Calculated properties

At the r2SCAN+rVV10 level, Na3Cr2SbTe6 (space group C2/m) shows an effective DOS Nv (T = 300 K) of 2.8e+19 cm⁻³, an energy separation to the next valence band of the same spin of 0.47 eV and a magnitude of the VBM offset between spin channels of 0.31 eV.
According to r2SCAN+rVV10, CuCdCl4 (space group C2/c) has an effective DOS Nv (T = 300 K) of 3.7e+20 cm⁻³ and an energy separation to the next valence band of the same spin of 0.00 eV.
At the r2SCAN+U+rVV10 level, MnNa2Cl6 (space group R-3) shows an effective DOS Nv (T = 300 K) of 3.1e+19 cm⁻³, an energy separation to the next valence band of the same spin of 0.10 eV and a magnitude of the VBM offset between spin channels of 0.12 eV.
At the DFT (r2SCAN) level, K3GdSi2O7 (space group P63/mcm) shows an effective DOS Nv (T = 300 K) of 8.9e+19 cm⁻³, an energy separation to the next valence band of the same spin of 0.00 eV and a magnitude of the VBM offset between spin channels of 0.03 eV.